With PET-MAD-S 1.6 (machine-learned potential), we obtain for CaPbMo2O8 (I-4) a bulk modulus of 76 GPa.

Calculations on SnGaLa2 (Amm2) with DFT-PBEsol yield a bulk modulus of 57 GPa.